Simulation summary

ZrNbN2 (P4/mmm), +1.2% biaxial strain in the (001) plane
functional: PBE
remark: doubtful
energy relative to the unstrained structure: 5.972 meV/atom

TiSn3S4Se4 (P3m1)
functional: PET-OMAD-S+D3(BJ) (machine-learned potential)
arithmetic mean of the Voigt and Reuss shear moduli: 25.52 GPa
E_VRH: 64.61 GPa
C11: 120.3 GPa
C12: 36.63 GPa
C13: 20.86 GPa
C33: 53.80 GPa